Si substituting for Al at the coincidence interface of RuAl(110) with Si-terminated 3C-SiC(111), one solute atom per 1.64 nm², matched at 13:20 surface cells, rotated by 16.1°, SiC strained by 0.8% and -1.3%
functional: RPBE
remark: the same calculation in r2SCAN missed its lab check; an idealized interface, with no sites tried inside the SiC; includes a transfer of charge that parted faces wouldn't have
ΔW_sep per solute atom (Rice-Wang), solute on the SiC fracture surface, negative for embrittlement: 2.38 eV

HfZrO4 (P-1), S on O's site, an ordered alloy, on the 2i site with 1 Hf + 2 Zr + 1 O neighbours at a mean 2.20 Å
functional: HSE06
remark: an unsure finite-size correction; the host's gap may be too narrow
transition level (+6/+4) above Ev: 1.24 eV
transition level (+6/+4) below Ec: 4.21 eV

bare NiAl(110), Cl atom (bonded to Si; one of 2 alike) of intact adsorbed SiCl2, coverage 1.08 per nm²
functional: PBEsol ΔSCF on r2SCAN+rVV10 geometries
remark: not checked against measurements
BE(Cl 2p3/2) + Φ(adsorbate-free surface) − BE(Cl 2p3/2, Cl bonded to Si in SiCl2 gas): -2.39 eV

bare Mo(110), reaction MoOF4 → MoOF3* + F*, 1.12 nm² cell, gas at 10 Pa
functional: transition-state theory on rev-vdW-DF2//r2SCAN+rVV10
remark: this method missed its lab check on sticking probabilities; an upper limit; no saddle was found
log10 of net reaction events per site per second at 150 °C, disregarding competing reactions: 4.3
log10 of net reaction events per site per second at 250 °C, disregarding competing reactions: 4.2
log10 of net reaction events per site per second at 350 °C, disregarding competing reactions: 4.2
log10 of net reaction events per site per second at 450 °C, disregarding competing reactions: 4.2

the aqueous cleavage of the Si-N bond of Si(NH2)3-NHSiH3 (a cluster model of silicon nitride) by H3PO4, 3 further explicit waters, etchant at 1 mol/L, associative path
functional: r2SCAN-D4/SMD//B3LYP-D4
remark: this method missed its lab check
Gibbs free energy of the reactant complex relative to the separated reactants at 25 °C: -19.6 kJ mol⁻¹
activation free energy from the separated reactants to the first transition state (Si–O bond formation) at 25 °C: 4.5 kJ mol⁻¹
free energy of intermediate 1 (adduct) at 25 °C with respect to the separated reactants: -42.3 kJ mol⁻¹
free energy at 25 °C of the second activated complex (2 hydrogen transfers) relative to the sum of the individual reactant free energies: -37.8 kJ mol⁻¹
G_rel of intermediate 2 (adduct, 25 °C, reference: reactants at infinite separation): -76.7 kJ mol⁻¹
Gibbs energy ΔG of transition state 3 (involving 2 hydrogen transfers) at 25 °C referenced to the reactants at infinite separation: -33.5 kJ mol⁻¹

unsupported w-GaN(10-10) film (P6_3mc, 6 cation layers), εxx = εyy = +2%, clean slab
functional: r2SCAN on r2SCAN+rVV10 geometries
remark: not checked against measurements
E_surf (mean of both faces, relative to the equally strained crystal): 1.7 J/m²
energy relative to the bulk wurtzite (P63mc) phase without strain: 328.4 meV per cation
energy of the equally strained crystal that it was cut from relative to the bulk wurtzite (P63mc) phase without strain: 18.8 meV per cation
size of the vacuum-level shift from one face to the other: 0.01 eV

surface-bound Rh(CH3CH(CH2)CH3)(CO)2 on RhAl(110) with mixed aluminum–rhodium termination
functional: RPBE//rev-vdW-DF2
remark: the same calculation in rev-vdW-DF2 missed its lab check
reaction energy to form it from solid rhodium and gaseous CH4, H2O and H2: 6.78 eV

4H-SiC, Ag(i)
functional: HSE06 + a hydrogenic model with r2SCAN's band mass
remark: a lower state may be missing; less sure for a partly filled d or f shell; the host's gap may be too narrow; this method missed its lab check
donor level (+1/0) above Ev: 3.09 eV
donor level (+1/0) below Ec: 0.05 eV

amorphous InGaZnO4 with a low mass density of 5.24 g cm⁻³, Zn atom (bonded to 4 O at 1.95 to 1.98 Å), no defects, quench #8
functional: r2SCAN with semicore states
remark: such values missed their lab check; a learned potential made the glass
electric quadrupole interaction constant C_Q(⁶⁷Zn): 16.8 MHz

bare Si(100), with buckled dimers (p(2×2)), SiHCl3 adsorbed, 1.18 nm² cell
functional: r2SCAN+rVV10
dipole moment change per cell upon adsorption (positive end outward = positive): 0.18 e Å
ZPE correction to the adsorption energy: 0.01 eV
ΔS_ads^harm at 250 °C, 1 bar: -148 J/(mol K)

2H-WS2, Mg(i)
functional: HSE06
remark: a lower state may be missing; a less sure level; may be too deep; a charge may not be stable; this method missed its lab check
double donor level (+2/+1) above Ev: 1.10 eV
double donor level (+2/+1) below Ec: 0.49 eV
donor level (+1/0) above Ev: 1.33 eV
donor level (+1/0) below Ec: 0.26 eV

ZrBr4 (P2/c)
functional: RPBE//rev-vdW-DF2
remark: not checked against measurements; has imaginary modes
Gibbs free energy of formation at 200 °C from solid Zr and Br2 gas at 1 bar (harmonic approximation): -1.091 eV per atom
Gibbs free energy of formation at 300 °C from solid Zr and Br2 gas at 1 bar (harmonic approximation): -1.031 eV per atom
Gibbs free energy of formation at 400 °C from solid Zr and Br2 gas at 1 bar (harmonic approximation): -0.972 eV per atom

the reaction Co(Me-amd)* → Co(CH3NC(CH2)NCH3)* + H* on Si-terminated CoSi2(111), Me-amd: N,N'-dimethylacetamidinate
functional: RPBE//rev-vdW-DF2
forward activation barrier from the adsorbed reactant: 2.24 eV

F on O's site in amorphous In-Ga oxide (In:Ga = 1:5), at an O site originally bonded to Ga at 1.85 Å, Ga at 1.85 Å, Ga at 1.89 Å
functional: DD-PBE0
remark: a learned potential made the glass; not checked against measurements; one site in one model; the ion has left its site, so it's more like an interstitial near a neutral vacancy
transition level (+1/-1) below Ec: 0.12 eV

the reaction cyclo[C(CH2CH3)(O)CHCHCHCHCH]* → cyclo[C(CH2CH3)(O)CHCCHCHCH]* + H* on Ru(0001)
functional: rev-vdW-DF2
length of the breaking C-H bond in the transition state: 1.67 Å
abs(ν_imag) at the TS, rigid slab: 857 cm^-1
net charge on the adsorbate at the saddle point (Bader partitioning): -0.96 e
ZPE correction to the forward barrier: -0.18 eV

reaction TiCl4* + H* → TiCl3* + HCl* on Si-terminated C54-TiSi2(111)
functional: RPBE//rev-vdW-DF2
energy barrier measured from the isolated adsorbed reactants: 0.98 eV

tetragonal Mo5Si3 (I4/mcm), Mo(Si), 8-fold site with m.2m symmetry
functional: PBEsol + dilute-defect thermodynamics with r2SCAN vibrations
remark: not checked against measurements
log10 of the equilibrium defect site fraction (per lattice site) at 400 °C, on-stoichiometry: -9.0
log10 of the equilibrium defect concentration per lattice site at 400 °C with 0.2 at.% excess Mo: -2.7
log10 of the equilibrium defect concentration per lattice site at 400 °C with 0.2 at.% excess Si: -15.3

one Pb atom on a free-standing 1H-MoS2 sheet missing one complete MoS_6 trigonal prism
functional: rev-vdW-DF2 on r2SCAN+rVV10 geometries
remark: the same calculation in r2SCAN+rVV10 missed its lab check; the empty opening is metastable
Eb at the lowest-energy site, relative to the free atom (positive = bound): 6.88 eV
lowest-energy-site energy with respect to an adatom on the pristine monolayer: -5.72 eV

SiO2(101) (α-cristobalite, 4.9 Si–CH3 nm⁻²), Al atom (bonded to 2 C and Cl, and to O of the surface) of intact adsorbed AlMe2Cl, 0.61 nm⁻² coverage
functional: r2SCAN ΔSCF on r2SCAN+rVV10 geometries
remark: not checked against measurements
Al 2p3/2 binding energy shift relative to Al bonded to 2 C and Cl in gas-phase AlMe2Cl: -2.01 eV
initial-state part of the Al 2p3/2 shift (relative to Al bonded to 2 C and Cl in gaseous AlMe2Cl): -1.04 eV
final-state (screening) part of the Al 2p3/2 shift (relative to Al bonded to 2 C and Cl in gaseous AlMe2Cl): -0.97 eV

TaN(001)/a-HfO2/TaN(001) stack with 4.8 excess O nm⁻² and an interstitial H, N = 8.0×10¹³ cm⁻², 1.8 Å from the electrode's outermost plane at interface 1
functional: r2SCAN
remark: one site in one model; only its sign was checked against measurements
electron barrier shift (positive for an increase in effective work function): 0.06 eV

a-In-Ga-O (cation ratio In:Ga = 1:1), In atom (neighbours O at 2.00, 2.05 and 2.14 Å; H at 1.71 Å; nearest metal In at 3.19 Å; 1.71 Å from the defect) at interstitial H (charge -1; as H on metal; nearest metals In at 1.7 Å, In at 2.0 Å, Ga at 3.2 Å, Ga at 3.5 Å and In at 3.5 Å)
functional: LAK ΔSCF on r2SCAN geometries
remark: not checked against measurements; a learned potential made the glass; usually not the lowest form at this charge; includes a lasting rearrangement of the glass; without the cell's charged background, about 0.2 eV higher per unit of positive charge
core-electron binding energy shift ΔCEBE of In 3d from the In mean in the defect-free film: -0.07 eV

CaAu2 (Imma), r2SCAN structure, axes a < b < c
functional: PBEsol
vF (Fermi-surface average): 8.74 ×10⁵ m/s

zinc blende Si0.5Ge0.5, Sn(Ge)–H(i) center, an ordered alloy, charge -1, C3v symmetry, local vibrational mode: the 2nd highest of 4, a bend or wag of H across its bond to Si, 2-fold degenerate
functional: HSE06 at r2SCAN's lattice
remark: the cell may be too small
ω_harm (64-site cell, 1 k-point): 840 cm^-1

gaseous Si(NMe2)(OMe), name: (dimethylamido)(methoxo)silicon
functional: ωB97M-V//ωB97X-D3(BJ)
spin multiplicity of the ground state: 1

α-quartz GeO2, N(O), charge +1, spin 1, about C1 symmetry, nucleus: O with 2 Ge at 1.74 to 1.75 Å, 3.16 Å from the atom with the most spin
functional: HSE06
remark: a lower, rearranged state exists
isotropic ¹⁷O hyperfine constant A_iso: -2.52 MHz
anisotropic ¹⁷O hyperfine coupling constant b (A∥ = a + 2b): -1.07 MHz
¹⁷O nuclear quadrupole coupling e²Qq/h: -7.31 MHz
η: 0.68
spin-up minus spin-down electron count in the atom's Voronoi cell: 0.010 electrons
local s-channel spin population (PAW-sphere projection): 0.001 electrons

amorphous Al2O3 surface with an OH density of 7.2 nm⁻², reaction [C5H7O2]* + Mo(NMe2)4 → NMe2* + [C5H7O2]Mo(NMe2)3* (Mo(NMe2)4 = tetrakis(dimethylamido)molybdenum) at a full inhibitor layer of acetylacetone (enol) (bound by Hacac + OH* → C5H7O2* + H2O; 3.6 per nm²), 1.11 nm² of surface per supercell
functional: optB88-vdW//r2SCAN+rVV10
remark: not checked against measurements; in the adsorbed product the ligand only bridges to the surface; one patch of a glass that a learned potential made; the slab has a lower form
ΔEr for forming the adsorbed products from the non-interacting reactants: 1.00 eV

OH-terminated amorphous HfO2 (6.7 OH nm⁻²), C atom (in C3H9Si; bonded to 3 H and Si; one of 3 alike) of the adsorbed product of the step O-H* + SiMe3(NMe2) → O-SiMe3* + HNMe2, 0.84 nm⁻² coverage
functional: HSE06 ΔSCF on r2SCAN+rVV10 geometries
remark: its lab check passed, but had no case like this; one small patch, and a learned potential made the glass; the product may have lower forms
binding energy Eb of the carbon 1s level with respect to the vacuum level of the surface without adsorbates (calibrated to one measured line): 288.56 eV

gas-phase reaction BHF2 → BF2 + H
functional: r2SCAN-D4//PBE0-D3(BJ)
remark: not checked against measurements
DH_298 (bond dissociation enthalpy): 431.7 kJ mol⁻¹

formation of [LaF4(H2O)3]⁻ from [LaF3(H2O)5] and F⁻ in aqueous solution with release of 2 H2O
functional: PBE0-D3(BJ)/SMD//B3LYP-D4 with no outer waters
remark: the same calculation in ωB97M-V/SMD missed its lab check; the method's mean absolute error on like measurements is 8.8 log units
log K for binding at 25 °C: 12.2

cubic InP (F-43m), compressive loading in the [110] direction, uniaxial stress state
functional: RPBE
remark: not checked against measurements; in r2SCAN an instability sets in before the peak
ideal compressive strength σc (first local maximum in true stress): 19.3 GPa
engineering compressive strain at the ideal compressive strength: 18.8 %

Bi-doped tetragonal (P42/nmc) ZrO2 with Bi on 6.25% of cation sites and compensating vacancies on 1.56% of O sites, fully relaxed, single Zr30Bi2O63 SQS
functional: r2SCAN
remark: not checked against measurements; the tetragonal cell is distorted, and is tetragonal only on average
mean high-frequency relative permittivity: 5.14

cubic Ta (Im-3m), vacancy-mediated jump of one V solute atom into an adjacent vacant Ta site, jump vector (0.5, 0.5, 0.5) in fractional coordinates, jump length 2.86 Å
functional: RPBE
remark: not checked against measurements; not relaxed in its magnetic state
saddle-point energy relative to the initial state: 0.60 eV